Simulation summary

| Formula | Symmetry | Case | Functional | Remark | Result |
|---|---|---|---|---|---|
| spinel MgGa2O4 | Fd-3m | - | DFT-PBEsol | - | heat of formation -2.25 eV atom⁻¹ |
| SnZnSe₂ | R3m | two-dimensional (2D) nanosheet, thickness 1 layer | r2SCAN+D3(BJ) | doubtful | E_vac − E_CBM 4.98 eV |